First-principles data

Q: What does r²SCAN on r²SCAN+rVV10 geometries give for a Hf atom (in Cl3Hf; bonded to 3 Cl, and to O of the surface) of the adsorbed product of the step O-H* + HfCl4 → O-HfCl3* + HCl on β-Si3N4(0001) with 6.0 OH and 6.0 NH per nm² (coverage 0.67 per nm²) (remark: the surface is metastable, as it has a lower form; the product may have lower forms; less sure, as electrons probably drifted into a level that the hole pulls down)?
A: The atoms-in-molecules (AIM) charge on Hf with the core vacancy present and its charge counted is 2.43 e and the Bader electrons gained by the adsorbate upon core-hole creation (overestimates the charge transfer) is 0.29.